First-principles data

Compound  Case  Functional  Remark  Segregation energy from the film's middle (negative if favorable) [eV per Gd]
free-standing (-111) slab of monoclinic (P21/c) HfO2 with 6 cation layers  with 2 H2O taken up on each face, doped with 2 Gd for Hf and 1 O vacancy per 44 Å² cell, dopants in the outermost cation layer  r²SCAN on r²SCAN+rVV10 geometries  the same calculation in r2SCAN+rVV10 missed its lab check  -1.008
unsupported (101) thin film of I41/amd anatase TiO2 with a thickness of 6 metal-atom layers  2×1 cell, bare, doped with 2 Gd for Ti and 1 O vacancy per 39 Å² cell, dopants in the outermost cation layer  r²SCAN+rVV10  this method missed its lab check  -0.370
free-standing (111) slab of monoclinic (P21/c) ZrO2 with 6 cation layers  bare, doped with 2 Gd for Zr and 1 O vacancy per 49 Å² cell, dopants in the second cation layer  one-shot HSE06 on r²SCAN+rVV10 orbitals and geometries  the same calculation in r2SCAN+rVV10 missed its lab check  -0.590
a free-standing (111) film of 6 cation layers cut from polar orthorhombic (Pca21) Hf0.5Zr0.5O2  polar axis c, Hf and Zr in alternate planes, with 1 × (OH⁻ added on the positive face and H⁺ added on the negative face), doped with 2 Gd for Hf and 1 O vacancy per 45 Å² cell, dopants in the outermost cation layer at the polarization's positive face  PBEsol on r²SCAN+rVV10 geometries  the same calculation in r2SCAN+rVV10 missed its lab check; includes a lasting rearrangement of the host; the doped film is only metastable with the dopants in the middle  -1.065